With TPSS, we obtain for fluorite-type HgF2 an electron band mass of 0.30 m0.
With PBE, we obtain for ScAlN2 (R3m) (+1% uniaxial strain along [1-100]) (remark: doubtful) an electron band mass of 1.69 m0.